Simulation summary

Task: estimate the r2SCAN meta-GGA result for Cu replacing Hf in monoclinic HfO2 (total magnetic moment 1 μB for q = 0 and 2 μB for q = -1, metastable configuration at q = -1) (remark: the same atoms are lower as another defect; a lower electronic state was found; one vibration describes it poorly; such values missed their lab check).
Answer: effective vibrational energy ħΩ of the charge 0 state along the 0/-1 configuration coordinate 26 meV, dimensionless Huang–Rhys coupling constant S for the defect relaxing in charge state -1 from its charge 0 geometry 52, effective vibrational energy ħΩ of the charge -1 state along the 0/-1 configuration coordinate 28 meV and emission FWHM at 0 K for electron capture in charge state 0 0.40 eV